[r2SCAN+U] monoclinic VO(AsO4) [Cc, monoclinic], element: Mg: mean binding energy of magnesium in the interstices = 5.25 eV/atom, V_avg for Mg intercalation = 2.62 V, relative volume change on filling with magnesium = 2.9 %, inserted Mg per f.u. = 1, energy above competing phases after full Mg insertion = 44 meV per atom